compound, case, theory, remark, result
MoO2I* → MoO2* + I* on Mo(110), -, harmonic transition-state theory on rev-vdW-DF2, this method missed its lab check on barriers, "common logarithm of the rate constant of the back reaction in s⁻¹ per site, at 300 °C and unit coverages 9.8"
Ru(PF3)5* dissociation into Ru(PF3)4* and PF3* on N-precovered Ru(0001) (3.8 N/nm²), in-plane cell area 1.59 nm², harmonic transition-state theory on rev-vdW-DF2, "this method missed its lab check on clean surfaces' barriers; an adsorbed state may be short-lived; the barrier may be too high, as the path starts above the reactants' lowest state; further bonds break past the saddle", "common logarithm of the rate constant of the back reaction in s⁻¹ per site, at 300 °C and unit coverages -14.1"
reaction Si2H6* → 2 SiH3* on Si-terminated C49-TiSi2(021) (axes a < c < b), -, harmonic transition-state theory on RPBE//rev-vdW-DF2, "the path may rise further; only an estimate, as no saddle converged; further bonds break past the saddle", "common logarithm of the rate constant of the back reaction in s⁻¹ per site, at 300 °C and unit coverages 0.3; log10 of the probability of reaction per surface impingement from the gas at 300 °C -8.7"